ωB97M-V//ωB97X-D3(BJ) run on gas-phase dissociative ionization e⁻ + Cu(acac)(NCMe) → Cu(acac)⁺ + MeCN + 2 e⁻, NCMe: acetonitrile, acac: acetylacetonato (remark: not checked against measurements; the double hybrid and the other functionals disagree) finished: thermochemical threshold Eth(0 K) = 8.83 eV
ωB97M-V//ωB97X-D3(BJ) run on the gas-phase dissociative electron attachment e⁻ + CH2(SiMe3)2 → (CH3)2SiCH2Si(CH3)3⁻ + CH3, parent molecule: bis(trimethylsilyl)methane (remark: not checked against measurements) finished: thermochemical threshold Eth(0 K) = 2.91 eV
HSE06 run on monoclinic HfO2 (P2_1/c), Hf_i defect, charge +3, spin 1/2, about C1 symmetry, nucleus: O with 3 Hf at 2.00 to 2.08 Å, 3.98 Å from the atom with the most spin finished: ¹⁷O Fermi contact term = -1.04 MHz, electron–nuclear dipolar coupling constant T for ¹⁷O (A∥ = A_iso + 2T) = -2.73 MHz, ¹⁷O quadrupole coupling constant = -1.29 MHz, electric field gradient asymmetry parameter = 0.04, integrated spin magnetization in the atom's Voronoi volume = 0.019 electrons, p-projected spin magnetization within the atom's PAW sphere = 0.009 electrons
PBE0-D3(BJ) on r2SCAN+rVV10 geometries run on carbon-bridged OSG (SiCOH) with bridging CH2:O = 1:3 (model Si32C16O48H32), reaction Si-C + HCl → Si-Cl + H-C of one molecule with one Si-C bond, scissile bond of 1.9 Å chosen to give a low-energy product, attacked Si center bearing 1 O and 3 C, departing C bearing 2 H and 2 Si, angled 108°, 109° and 117° from that bond (remark: barely checked against measurements; the glass is a bond-switching model; probably about 0.2 eV too low, to judge by coupled cluster on molecules) finished: reaction barrier measured from the free molecule and the empty glass = 2.12 eV, Ea (from the molecule's lowest state next to the bond) = 2.35 eV
CCSD(T)//ωB97X-D3(BJ) run on O-loss channel forming ReH⁻ in DEA to gaseous Re(O)H (remark: not checked against measurements; some of this molecule's thresholds have a large triples correction; includes a large, rough spin-orbit shift; a ground state's spin is unsure) finished: thermochemical threshold Eth(0 K) = 5.50 eV
LAK on r2SCAN geometries run on amorphous In-Ga-Zn-O (In:Ga:Zn = 2:1:1), O atom (bonded to 1 In and 3 Zn; 3.14 Å from the defect) at interstitial H (charge +1; as a hydroxyl; nearest metals In at 2.6 Å, In at 2.8 Å, Ga at 2.8 Å, In at 2.9 Å and Ga at 3.1 Å) (remark: such values missed their lab check; a learned potential made the glass) finished: ¹⁷O quadrupolar coupling constant C_Q = -3.13 MHz
rev-vdW-DF2 run on β-Si3N4(0001) with NH2 and NH coverages of 6.0 and 6.0 nm⁻², band of the N-H stretch of weakly hydrogen-bonded NH bonded to two Si (one mode per cell) at the reacting site after the step N-H* + Si(nPr)Cl3 → N-Si(nPr)Cl2* + HCl, lateral cell size 1.5 nm² (remark: the product may have lower forms) finished: mean length of the bonds involved in the stretch = 1.028 Å
optB88-vdW//rev-vdW-DF2 run on the reaction Si2H6* → SiH3SiH2* + H* on Mo(110) precovered with 10.7 O per nm², 1.12 nm² cell (remark: the same calculation in rev-vdW-DF2 missed its lab check on clean surfaces' barriers; the layer has a lower arrangement that the search missed; the barrier may be too low, as DFT didn't follow the whole path; any barrier to entering the layer is left out) finished: apparent activation energy relative to the gas-phase reactant = -0.58 eV
r2SCAN run on boron-doped AlN, hexagonal BN-like polymorph with planarity enforced, 4.17% cation-site doping, on a wurtzite-phase (0001) template at -1% epitaxial strain, single quasirandom Al46B2N48 supercell (remark: not checked against measurements) finished: relative energy (wurtzite film = 0) = 499.2 meV per formula unit
r2SCAN+rVV10 run on tetragonal HfO2 in P42/nmc with Mo at 6.25% of the cation sites and cation vacancies at 3.12% of the cation sites for charge neutrality, zero stress, one Hf29Mo2O64 special quasirandom structure (SQS) (remark: not checked against measurements; the tetragonal cell is distorted, and is tetragonal only on average) finished: short lattice constant of the pseudocubic cell = 5.044 Å, intermediate pseudocubic lattice constant = 5.067 Å, largest of the three pseudocubic cell lengths = 5.198 Å
ωB97X-D3(BJ) run on RuO4 + CO → RuO3 + CO2 (O transfer, gas phase) finished: ΔS of reaction at 1 bar and 298 K = 15.9 J/(mol K), ZPE contribution to the enthalpy of reaction = 4.4 kJ mol⁻¹
rev-vdW-DF2//r2SCAN+rVV10 run on clean (0001) facet of α-Al2O3, reaction Al* + SiBr4(g) → [1 Si in Al's place, with 1 Br adsorbed]* + AlBr3(g) at a top Al atom (originally bonded to 3 O), lateral cell area of 1.37 nm² (remark: not checked against measurements) finished: conversion reaction energy = -1.80 eV
B2GP-PLYP-D3(BJ)//ωB97X-D3(BJ) run on O-loss channel forming NbH⁻ in DEA to gaseous Nb(O)H (remark: not checked against measurements; a ground state's spin is unsure; spin-contaminated) finished: thermochemical threshold Eth(0 K) = 7.18 eV
rev-vdW-DF2 run on adsorbate-free TiN(100), ordered monolayer of the phosphonic acid C8H19O3P (R-PO(OH)2 → RPO3H* + ½ H2, R = octyl), 2-molecule cell, 4.48 molecules/nm² (remark: this kind of calculation missed its lab check) finished: monolayer height, measured from the uncoated surface's highest atom to the molecules' highest atom with H omitted = 11.3 Å
r2SCAN run on GaAs, Al_i defect, charge state +1 finished: distance between Al and its nearest As neighbour = 2.43 Å, radial force constant of the shortest Al–As pair = 6.6 eV/Å², distance from Al to each of its 2nd to 4th closest As neighbours = 2.52 Å, bond-stretching force constant between aluminum and each of its 2nd to 4th closest arsenic atoms = 4.6 eV/Å², distance between Al and its nearest Ga neighbour = 2.62 Å, radial force constant of the shortest Al–Ga pair = 3.8 eV/Å²
r2SCAN+rVV10 run on amorphous TiO2 with 4.1 OH per 100 Å² of surface, reaction Mo(PhEt)2 → Mo(PhEt)* + PhEt (Mo(PhEt)2 = bis(ethylbenzene)molybdenum), lateral cell area: 1.46 nm² (remark: one patch of a glass that a learned potential made) finished: r(Mo–O) for the bond formed, product structure = 2.18 Å